DFT results

## BiAl5Ca5 (P-6m2)
r²SCAN results
colour CIELAB (L*): 79
colour CIELAB (a*): 3
colour CIELAB (b*): -1
colour CIELAB (C*): 3

## Pt6ZrSc5 (Immm)
r²SCAN results
colour CIELAB (L*): 77
colour CIELAB (a*): -6
colour CIELAB (b*): 46
colour CIELAB (C*): 47

## Sr2Ag2In (C2/m)
r²SCAN results
colour CIELAB (L*): 82
colour CIELAB (a*): 3
colour CIELAB (b*): 0.00
colour CIELAB (C*): 3

## AuCa2Ge2Si (Fmmm)
r²SCAN results
colour CIELAB (L*): 72
colour CIELAB (a*): -4
colour CIELAB (b*): -4
colour CIELAB (C*): 5

## CaMn4P12 (Im-3)
r²SCAN results
colour CIELAB (L*): 73
colour CIELAB (a*): -1
colour CIELAB (b*): -2
colour CIELAB (C*): 3

## Pt2NiBa6 (C2/m)
r²SCAN+rVV10 results
colour CIELAB (L*): 71
colour CIELAB (a*): -7
colour CIELAB (b*): 9
colour CIELAB (C*): 11

## AlBi3Ag3S8 (R-3m)
r²SCAN results
colour CIELAB (L*): 70
colour CIELAB (a*): 1
colour CIELAB (b*): -7
colour CIELAB (C*): 7

## BiRhSr (P21/m)
r²SCAN+rVV10 results
colour CIELAB (L*): 75
colour CIELAB (a*): -2
colour CIELAB (b*): 8
colour CIELAB (C*): 9

## AlZr4Si (I422)
r²SCAN results
colour CIELAB (L*): 76
colour CIELAB (a*): 0.00
colour CIELAB (b*): -1
colour CIELAB (C*): 1

## Ag2TbSi2 (I4/mmm)
r²SCAN results
colour CIELAB (L*): 73
colour CIELAB (a*): 4
colour CIELAB (b*): 1
colour CIELAB (C*): 4

## Nb4TaTi3 (Immm)
r²SCAN results
colour CIELAB (L*): 77
colour CIELAB (a*): 3
colour CIELAB (b*): 2
colour CIELAB (C*): 3

## Bi4Rh2Sr3 (C2/m)
r²SCAN+rVV10 results
colour CIELAB (L*): 74
colour CIELAB (a*): 1
colour CIELAB (b*): 6
colour CIELAB (C*): 6